{"formula": "rhombohedral NaNbO₃", "sg": "R3c, no. 161", "xc": "HSE06@PBE", "calculated VBM–CBM gap [eV]": 4.57, "expt.": "NaNbO3 (perovskite, Pbcm): band gap = 3.3 eV"}
{"formula": "rhombohedral Cd₂TiSnO₆", "sg": "R3, no. 146", "xc": "DFT (LDA)", "calculated VBM–CBM gap [eV]": 2.13}
{"formula": "HP3-SiS₂", "case": "(110) surface plane, 7.6 Å slab", "xc": "DFT-HSE06", "calculated VBM–CBM gap [eV]": 3.39}
{"formula": "Sn2Si3C2Ge3", "sg": "R3m", "case": "(11-20) surface, 5.6 Å film", "xc": "DFT-PBEsol", "calculated VBM–CBM gap [eV]": 0.00}
{"formula": "trigonal PtNi₂Cu₂Al₅", "sg": "P3m1, no. 156", "case": "(11-20) surface plane, 4.0 Å slab", "xc": "DFT-PBE", "calculated VBM–CBM gap [eV]": 0.00}
{"formula": "HfNi₄As₂", "case": "(001)-oriented slab, about 8 Å thick, orientation given in the ordered crystal's axes, with platinum in place of the outermost nickel", "xc": "revPBE", "calculated VBM–CBM gap [eV]": 0.00}
{"formula": "Al3BiAsSb", "sg": "P3m1", "xc": "DFT-HSE06", "calculated VBM–CBM gap [eV]": 0.52}
{"formula": "InGaS2", "sg": "R3m", "case": "sheet, 2 layers", "xc": "r2SCAN+rVV10", "calculated VBM–CBM gap [eV]": 1.87}
{"formula": "rhombohedral BaCO₃", "sg": "R3m, no. 160", "case": "(11-20) surface plane, 5.4 Å slab", "xc": "HSE06@PBE", "calculated VBM–CBM gap [eV]": 5.62}
{"formula": "Hf₂Zr₂Te₅Se₃", "case": "two-dimensional crystal", "xc": "DFT-HSE06", "calculated VBM–CBM gap [eV]": 0.00}
{"formula": "Ba3Cd2As4", "sg": "C2/m", "xc": "RPBE", "calculated VBM–CBM gap [eV]": 0.00}
{"formula": "alpha-quartz SiO₂", "sg": "P3₂21, no. 154", "case": "(0001) surface plane, 7.3 Å slab", "xc": "DFT-PBE", "calculated VBM–CBM gap [eV]": 3.48, "expt.": "bulk SiO2 (quartz, P3121): band gap = 9.0 eV (approximate)"}